DFT results

- Pd5InP [P4/mmm]: DFT-r2SCAN formation energy -0.60 eV per atom
- ZrMo2O8 (zirconium(IV) molybdate) [C2/c, monoclinic]: DFT-r2SCAN formation energy -2.54 eV per atom
- In2SnS [I-42d, tetragonal]: HSE06+D3 formation energy -0.22 eV per atom
- Hg2TeBr3 [P21/c]: r2SCAN+D4 formation energy -0.48 eV per atom